Computed values

t-phase ZrO₂ (space group P42/nmc) with 12.5 cation% Ce, epitaxial constraint: polar phase (111), biaxial strain +2%, orientation of lowest energy for this phase, 1 SQS, Zr₂₈Ce₄O₆₄ | DFT-PBEsol (remark: not checked against measurements; the tetragonal cell is distorted, and is tetragonal only on average) | mean optical permittivity: 5.79
HfO₂ in the tetragonal P42/nmc structure with Sc replacing 6.25% of the cations, charge-balanced by vacancies on 1.56% of the O sites, epitaxial constraint: polar phase (111), biaxial strain +2%, orientation of lowest energy for this phase, 1 SQS, Hf₃₀Sc₂O₆₃ | r2SCAN+rVV10 (remark: not checked against measurements; the tetragonal cell is distorted, and is tetragonal only on average) | mean optical permittivity: 4.67
Y/V co-substituted ZrO₂ (monoclinic, P21/c) with cation fractions of 3.12% and 3.12%, respectively, cell and ions relaxed to zero stress, single Zr₃₀YVO₆₄ SQS cell | DFT (LDA) (remark: not checked against measurements) | mean optical permittivity: 5.44
t-phase Hf₀.₅Zr₀.₅O₂ (space group P42/nmc) with 9.38 cation% Ti, cell and ions relaxed to zero stress, single Zr₁₅Hf₁₄Ti₃O₆₄ SQS cell | DFT-HSE06 (remark: not checked against measurements; the tetragonal cell is distorted, and is tetragonal only on average) | mean optical permittivity: 4.61
HfO₂ in the tetragonal P42/nmc structure with Er replacing 6.25% of the cations, charge-balanced by vacancies on 1.56% of the O sites, epitaxial constraint: polar phase (111), biaxial strain 0%, orientation of lowest energy for this phase, 1 SQS, Hf₃₀Er₂O₆₃ | DFT (LDA) (remark: not checked against measurements; the tetragonal cell is distorted, and is tetragonal only on average) | mean optical permittivity: 5.13
polar orthorhombic (Pca21) HfO₂ with V on 3.12% of the cation sites and N on 1.56% of the anion sites, cell and ions relaxed to zero stress, single Hf₃₁VO₆₃N SQS cell | r2SCAN+rVV10 (remark: not checked against measurements) | mean optical permittivity: 4.84
tetragonal (P42/nmc) Hf0.5Zr0.5O2 with Al on 3.12% of the cation sites, Ga on 3.12% of the cation sites and compensating vacancies on 1.56% of the O sites, stress-free, one quasi-random Hf15Zr15AlGaO63 cell | r2SCAN+rVV10 (remark: not checked against measurements; the tetragonal cell is distorted, and is tetragonal only on average; the cell is held, and may deform if free; the atoms moved further after the cell was relaxed, which leaves some stress) | mean optical permittivity: 4.82
tetragonal (P42/nmc) HfO2 with Pb on 6.25% of the cation sites and compensating vacancies on 3.12% of the O sites, stress-free, one quasi-random Hf30Pb2O62 cell | DFT (LDA) (remark: not checked against measurements; the tetragonal cell is distorted, and is tetragonal only on average) | mean optical permittivity: 5.25
polar orthorhombic (Pca21) Hf0.5Zr0.5O2 with Sc on 6.25% of the cation sites and compensating vacancies on 1.56% of the O sites, stress-free, one quasi-random Hf15Zr15Sc2O63 cell | DFT-r2SCAN (remark: not checked against measurements) | mean optical permittivity: 4.83
Y/Nb co-substituted HfO₂ (monoclinic, P21/c) with cation fractions of 3.12% and 3.12%, respectively, cell and ions relaxed to zero stress, single Hf₃₀YNbO₆₄ SQS cell | DFT-HSE06 (remark: not checked against measurements) | mean optical permittivity: 4.30
tetragonal (P42/nmc) HfO2 with Pb on 9.38% of the cation sites and compensating vacancies on 4.69% of the O sites, stress-free, one quasi-random Hf29Pb3O61 cell | DFT-r2SCAN (remark: not checked against measurements; the tetragonal cell is distorted, and is tetragonal only on average) | mean optical permittivity: 4.87
Mg/Mo co-substituted ZrO₂ (monoclinic, P21/c) with cation fractions of 3.12% and 3.12%, respectively, cell and ions relaxed to zero stress, single Zr₃₀MgMoO₆₄ SQS cell | DFT-PBEsol (remark: not checked against measurements) | mean optical permittivity: 5.41